Calculated properties

Task: estimate the BEEF-vdW result for Hf3CN2 in I4/mmm.
Answer: density of states within about 0.2 eV of the Fermi level 0.235 states/eV per atom

Task: estimate the HSE result for SrScIr4 in F-43m, cubic.
Answer: formation energy -0.47 eV/atom

Task: estimate the GGA-PBEsol result for Cu5Au in P2/m.
Answer: volume 12.3 Å³/atom

Q: What does r²SCAN give for AgInTe2O8 in C2/m, monoclinic?
A: The volume is 16.0 Å³/atom.